Simulation summary

According to PET-OMAD-S (machine-learned potential), TiSiC2 (R3m) has an isotropic shear modulus μ (Hill approximation) of 69.54 GPa, an E<sub>VRH</sub> of 184.8 GPa, an elastic modulus C<sub>11</sub> of 318.7 GPa, an elastic modulus C<sub>12</sub> of 104.5 GPa, an elastic modulus C<sub>13</sub> of 106.0 GPa and an elastic modulus C<sub>33</sub> of 346.6 GPa.
According to r²SCAN+rVV10, Heusler Co<sub>2</sub>MnSb (Fm-3m, no. 225) (at a pressure of 6 GPa) has a magnetic moment of 1.50 μB per atom.
At the MACE-MPA-0 (machine-learned potential) level, ordered Ga<sub>0.8</sub>Al<sub>0.2</sub>P<sub>0.8</sub>Sb<sub>0.2</sub> (Imm2, no. 44) ((001) in-plane biaxial strain of -1%) shows an energy relative to the unstrained structure of 1.539 meV atom⁻¹ and an average in-plane stress (σ<sub>xx</sub> + σ<sub>yy</sub>)/2 (tensile > 0) of -1.105 GPa.
According to HSE06, MoNiSi (Imma, no. 74) has a computed electronic band gap of 0.00 eV.
According to MACE-MPA-0 (machine-learned potential), Ti5MoCo4 (P4/mmm) (+0.75% biaxial strain in the (110) plane) has a lowest zone-centre optic mode frequency (negative when imaginary) of 54.46 cm⁻¹.
At the PET-OMat-S (machine-learned potential) level, TaRhZn<sub>2</sub> (P4mm, no. 99) shows a K<sub>0</sub> of 127 GPa.
According to MS-PBEl, Ge<sub>2</sub>Se (Cmcm, no. 63) (at a pressure of 2 GPa) has a density of states N(E) averaged over approximately E<sub>F</sub> ± 0.2 eV of 0.036 states/eV per atom.
At the HISS+SOC level, ordered Mg<sub>0.4</sub>Hg<sub>0.4</sub>Zn<sub>0.2</sub>S (R3m, no. 160) (keeping the Cd<sub>2</sub>Hg<sub>2</sub>ZnS<sub>5</sub> lattice) shows a computed electronic band gap of 1.83 eV.
At the r²SCAN+D3(BJ) level, monochlorogermane (GeH<sub>3</sub>Cl) (Cmc2<sub>1</sub>, no. 36) (at a pressure of 3 GPa) shows a mean atomic volume of 13.1 A^3/atom.
According to r²SCAN, Pt<sub>3</sub>Ir<sub>3</sub>GeSi<sub>2</sub> (P-62m, no. 189) has a heat of formation of -0.25 eV atom⁻¹.
According to EAM (force field), NiCu2Al (P4/mmm) has a mean atomic volume of 12.9 A^3/atom.
According to PBEsol, ScZn3InO6 (R3m) has a static ε<sub>r</sub> of 12.7.